Simulation summary

Calculations on Ba2CaWO6 (Fm-3m) with r2SCAN yield an E<sub>f</sub> of -3.1 eV atom⁻¹.
Calculations on monoclinic Na<sub>2</sub>Ni<sub>3</sub>P<sub>2</sub>O<sub>10</sub>H<sub>2</sub> (C2/m) with r2SCAN+U yield a mean vibrational wavenumber of the Na sublattice of 139 cm^-1, a mean vibrational wavenumber of the Ni sublattice of 229 cm^-1, a mean vibrational wavenumber of the H sublattice of 1706 cm^-1, a mean vibrational wavenumber of the P sublattice of 633 cm^-1 and a mean vibrational wavenumber of the O sublattice of 499 cm^-1.
With r2SCAN+rVV10, we obtain for SnO (Pmn21) (at 600 K) a cutoff frequency for 50% of the phonon heat transport in 100 nm grains of 49 cm^-1 and a cutoff frequency for 90% of the phonon heat transport in 100 nm grains of 121 cm^-1.
With HSE06 with spin–orbit coupling, we obtain for electrons in tetragonal PtS (platinum sulfide) (P4<sub>2</sub>/m) a Seebeck coefficient at 900 K and a carrier concentration of 1e+18 cm⁻³ of -607 μV/K, a Seebeck coefficient at 900 K and a carrier concentration of 1e+19 cm⁻³ of -428 μV/K, a Seebeck coefficient at 900 K and a carrier concentration of 1e+20 cm⁻³ of -241 μV/K and a Seebeck coefficient at 900 K and a carrier concentration of 1e+21 cm⁻³ of -115 μV/K.
With r2SCAN, we obtain for TlBiP2S6 (P21) a static relative permittivity of 21.
Calculations on rhombohedral ThNF (R-3m) (at 600 K) with r2SCAN yield a cubic force at classical thermal amplitudes (% of harmonic) of 18, a 100 × τ<sub>4ph</sub>⁻¹/τ<sub>total</sub>⁻¹ for heat-carrying modes of 8 and a 100 × κ<sub>C</sub>/(κ<sub>P</sub> + κ<sub>C</sub>) of 6.
With r2SCAN with spin–orbit coupling, we obtain for holes in monoclinic SiAs (remark: The undoped crystal's own electrons and holes change the coefficient by 10 μV/K or more up to 10¹⁸ per cm³ at 900 K, and the second set's often at heavier doping and lower temperature too. Those values hang on the gap, and on giving electrons and holes the same relaxation time. r2SCAN usually makes a gap too narrow. HSE06 gives these bands a gap of 1.51 eV) a Seebeck coefficient at 600 K and a carrier concentration of 1e+18 cm⁻³ of 601 μV/K, a Seebeck coefficient at 600 K and a carrier concentration of 1e+19 cm⁻³ of 403 μV/K, a Seebeck coefficient at 600 K and a carrier concentration of 1e+20 cm⁻³ of 202 μV/K and a Seebeck coefficient at 600 K and a carrier concentration of 1e+21 cm⁻³ of 37 μV/K.
Calculations on hexagonal BaAgSb (barium silver antimonide) (P-6m2) with r2SCAN and r2SCAN+rVV10 yield a high-frequency dielectric constant of 12.4, an ionic dielectric constant ε<sub>ion</sub> of 6.76, a refraction index of 3.52, a refractive index anisotropy (Δn) of 0.822, a normal-incidence reflectance below the band gap of 0.311 and an electronic polarisability of 17.7 Å³ per formula unit.
Calculations on KLaO2 (R-3m) with r2SCAN yield a u<sub>rms</sub> of K along c at 298 K of 0.108 angstrom, a root-mean-square displacement of potassium perpendicular to the c axis at 298 K of 0.131 angstrom, a u<sub>rms</sub> of La along c at 298 K of 0.097 angstrom, a root-mean-square displacement of lanthanum perpendicular to the c axis at 298 K of 0.068 angstrom, a u<sub>rms</sub> of O along c at 298 K of 0.100 angstrom and a root-mean-square displacement of oxygen perpendicular to the c axis at 298 K of 0.094 angstrom.
Calculations on monoclinic ZrSeS<sub>2</sub> (P2<sub>1</sub>/m) (at 300 K) with r2SCAN+rVV10 yield a κ<sub>L</sub> along a in a single 100 nm grain of 5.4 W m-1 K-1, a κ<sub>L</sub> along b in a single 100 nm grain of 13 W m-1 K-1 and an intragranular κ<sub>lat</sub> along the c axis (grain size 100 nm) of 0.76 W m-1 K-1.
With r2SCAN with spin–orbit coupling, we obtain for holes in triclinic Y<sub>4</sub>Al<sub>4</sub>O<sub>11</sub> (yttrium aluminum oxide) (P1) a Seebeck coefficient at 900 K and a carrier concentration of 1e+18 cm⁻³ of 675 μV/K, a Seebeck coefficient at 900 K and a carrier concentration of 1e+19 cm⁻³ of 477 μV/K, a Seebeck coefficient at 900 K and a carrier concentration of 1e+20 cm⁻³ of 279 μV/K and a Seebeck coefficient at 900 K and a carrier concentration of 1e+21 cm⁻³ of 92 μV/K.
With r2SCAN and HSE06, we obtain for CuS2O7 (P-1) a wavenumber ν̃ of the most intense IR line of 1169 cm^-1, an infrared intensity I<sub>IR</sub> of the strongest IR-active phonon of 1469 km/mol, a total intensity of the IR-active modes of 6480 km/mol and a highest longitudinal-optic (LO) polar mode frequency of 1381 cm^-1.
Calculations on hauerite (MnS2) (Pa-3) (at 300 K) with r2SCAN yield a lattice thermal conductivity of 4.7 W m-1 K-1, a lattice contribution to thermal conductivity in the isotopically pure limit of 4.7 W m-1 K-1, a phonon thermal conductivity κ<sub>ph</sub> in grains of size 100 nm of 3.2 W m-1 K-1, a lattice thermal diffusivity α<sub>L</sub> of 2.3 mm²/s, a constant-volume volumetric heat capacity ρc_v of 2.02 MJ/(m³ K) and a heat-capacity-weighted mean anharmonic linewidth relative to frequency (%) of 2.1.
Calculations on MoPt2-type Ni<sub>2</sub>V with r2SCAN yield a F<sub>vib</sub>(50 K) of 39 meV/atom, a F<sub>vib</sub>(100 K) of 38 meV/atom, a F<sub>vib</sub>(200 K) of 25 meV/atom, a F<sub>vib</sub>(298 K) of 2 meV/atom, a F<sub>vib</sub>(600 K) of -110 meV/atom and a F<sub>vib</sub>(1000 K) of -317 meV/atom.
Calculations on orthorhombic MgCaBaSbP (Cmc2<sub>1</sub>) with r2SCAN with spin–orbit coupling (remark: The undoped crystal's own electrons and holes change the coefficient by 10 μV/K or more up to 10¹⁸ per cm³ at 900 K, and the second set's often at heavier doping and lower temperature too. Those values hang on the gap, and on giving electrons and holes the same relaxation time. r2SCAN usually makes a gap too narrow. HSE06 gives these bands a gap of 1.19 eV) yield an intrinsic S<sub>aa</sub>(600 K) of -341 μV/K, an intrinsic S<sub>aa</sub>(900 K) of -247 μV/K, an intrinsic b-axis thermopower at 600 K of -364 μV/K, an intrinsic b-axis thermopower at 900 K of -220 μV/K, a Seebeck coefficient S<sub>c</sub> of the undoped material at 600 K of 100 μV/K and a Seebeck coefficient S<sub>c</sub> of the undoped material at 900 K of 55 μV/K.
Calculations on Ti3Mo3Ge2Si (P-62m) with r2SCAN yield a superconducting transition temperature for μ* = 0.10 of 18 K and a superconducting transition temperature for μ* = 0.16 of 13 K.